First-principles data

AgMg19Ge20N40 [P1, No. 1] by r²SCAN (remark: the magnetic order is undecided) -> magnetic moment 0.01 Bohr magnetons per atom
Co6O12H5 [P-1], (001) surface by r2SCAN+U -> ΔE_H* (anion site) -1.61 eV
LaInN2 [Pna2_1, No. 33] by QSGW -> E_g^dir (QSGW) 2.97 eV
K5As4 [P2_1/c, No. 14] by GGA-PBEsol -> volume 34.9 Å³ per atom
In3BO3 [P6_3/m, No. 176] by r²SCAN -> volume 16.2 Å³ per atom
Fe5Zn3Sb [I4/m, No. 87] by r²SCAN -> ρ_calc 7.63 g cm⁻³, E_compound − E_competing phases 150 meV/atom, cohesive energy E_c 3.24 eV per atom, density of states at the Fermi energy 0.45 per eV per atom
antipolar orthorhombic ZrO2 by r²SCAN -> ρ_calc 6.04 g cm⁻³, E_compound − E_competing phases 13 meV/atom, cohesive energy E_c 7.52 eV per atom; vs expt.: ZrO2 (monoclinic baddeleyite, P21/c): density = 5850 kg/m³ (298 K); ZrO2 (phase not stated): cohesive energy = 7.6 eV per atom
K16Cd8Te15 [P1, No. 1] by r²SCAN -> r2SCAN electronic dielectric constant 4.69
Ba3Sn(PF6)8(101) surface [Cm, No. 8] by r2SCAN+rVV10 -> E_surf 0.28 J/m2
Ti7Nb3MoB12C5 [R3m, No. 160] by r²SCAN -> magnetic moment 0.00 Bohr magnetons per atom
Tl(OH)F2 [C2, No. 5] by r2SCAN+rVV10 -> ρ_calc 7.02 g cm⁻³, cohesive energy E_c 3.35 eV per atom
SrSbO3 [P2_1/c, No. 14] by HSE06 -> magnetic moment 0.00 Bohr magnetons per atom
K4TlVMo2O12 [P-1, No. 2] by r²SCAN -> ρ_calc 3.73 g cm⁻³, cohesive energy E_c 4.90 eV per atom
Ta2RuAu [P4/nmm, No. 129] by r²SCAN -> magnetic moment 0.00 Bohr magnetons per atom
LiScHf2S6 [P-31m, No. 162], neutral S vacancy (V_{S}), S-rich conditions by r²SCAN -> E_form 4.22 eV
Sc16Al5N12 [Pmma, No. 51] by r²SCAN -> volume 13.5 Å³ per atom
Bi2MgTe4 [Fd-3m, No. 227] by r2SCAN+rVV10 -> formation energy from the elements -0.42 eV per atom
antiperovskite Fe3InN(100) surface [Pm-3m, No. 221] by r²SCAN -> E_surf 1.25 J/m2
MgB2C2(100) surface [Pmc2_1, No. 26] by r²SCAN -> workfunction 2.97 eV
TiVCoHg [P4/nmm, No. 129] by r²SCAN -> ρ_calc 9.69 g cm⁻³, E_compound − E_competing phases 104 meV/atom, cohesive energy E_c 3.74 eV per atom, density of states at the Fermi energy 0.77 per eV per atom
Bi2Si4O11 [P42/m] by a learned potential, on slabs that it relaxed and DFT didn't -> mean surface energy γ of the equilibrium morphology (slabs relaxed by ML force field, not by DFT) 0.60 J/m2, percentage area of the dominant form in the equilibrium habit, from slabs optimised with a machine-learned interatomic potential and not DFT 81 %, equilibrium crystal shape (ECS) flatness (slabs relaxed by ML potential, not DFT) 1, Wulff shape elongation (MLIP-relaxed slabs, no DFT relaxation) 2.48, sphericity of the equilibrium crystal shape from slabs relaxed with a machine-learning potential rather than DFT 0.77
La4Os12Ir3As49 [R3, No. 146], H in an interstitial position (H_{i}) by r²SCAN -> excess volume of the cell with one added H atom over the pristine cell 4.7 Å³, ΔM_tot of the cell on adding one H atom 0.00 μ_B
BaCoO2 [Cmmm, No. 65] by r2SCAN+U -> formation energy from the elements -2.00 eV per atom
Ca5Mg4(AsO4)6 [I4122] by r²SCAN -> volume 12.1 Å³ per atom